Simulation summary

1. hydroxylated α-cristobalite SiO2(101) (single silanols, 4.9 OH/nm²), band of the C-C stretch of CH bonded to two C and Ru (the lower in wavenumber of 2 such; one mode per cell) at the reacting site before the step O-Ru(C5H5)* + H2O → O-Ru(OH)* + CpH (earlier: RuCp2 binds at O-H and loses Cp as CpH), 1.6 nm² cell: rev-vdW-DF2 average bond length for the stretching mode 1.441 Å